Computed values

[HSE06] wurtzite gallium nitride, (Ca_{Ga}–Fe_{Ga}) defect complex, charge +1, spin 5/2, about Cs symmetry, nucleus: Fe with 4 N at 1.83 to 1.94 Å, part of the defect and with the most spin (remark: transition-metal guests' couplings missed their lab check; the ground state is unsure; the orbital term is left out, and may be large): ⁵⁷Fe hyperfine principal value of smallest magnitude = -9.04 MHz, ⁵⁷Fe hyperfine coupling constant A_2 (principal values A_1, A_2, A_3 in order of magnitude) = -10.6 MHz, largest-magnitude principal value of the ⁵⁷Fe hyperfine tensor = -13.4 MHz, core spin-polarisation part of the isotropic HFCC a_iso of ⁵⁷Fe = -24.1 MHz